{"compound": "InGaSb2", "space_group": "P3m1", "system": "(11-20) surface, 9.1 Å film", "method": "LDA", "ionization energy [eV]": 5.00}
{"compound": "karrooite (magnesium dititanate)", "system": "(010) facet, film thickness 9.8 Å", "method": "HSE06", "ionization energy [eV]": 8.74}